Computed values

[PET-OMat-S (machine-learned potential)] lithium aluminum germanide (LiAlGe) (P4/nmm, no. 129): single-crystal elastic constant C44 = 18.15 GPa, isotropic Poisson ratio (VRH) = 0.285, polycrystalline longitudinal elastic wave velocity v_l = 4.543 km/s, v_t (polycrystal) = 2.491 km/s, Debye temperature from elastic constants = 313.2 K
[PBEsol] Be2ZnCu3 (P-3m1): ΔH_f = -0.07 eV per atom